We ran DFT-HSE06 on a Se vacancy in Cd2 Se1 Te2 Zn1 in Cmc2$_{1}$, #36 and found that its transition level ε(2+/0) measured from the VBM is 0.73 eV and its transition level ε(2+/0) measured down from the CBM is 1.02 eV.

We ran DD-RSH-CAM on Li replacing C in 4H-carborundum (Wyckoff position 2a (0, 0, 0.19)) (remark: further charges may be stable) and found that its transition level ε(3+/2+) measured from the VBM is 1.49 eV, its transition level ε(3+/2+) measured down from the CBM is 1.87 eV, its transition level ε(2+/+) measured from the VBM is 1.63 eV, its transition level ε(2+/+) measured down from the CBM is 1.73 eV, its transition level ε(+/0) measured from the VBM is 2.19 eV and its transition level ε(+/0) measured down from the CBM is 1.17 eV.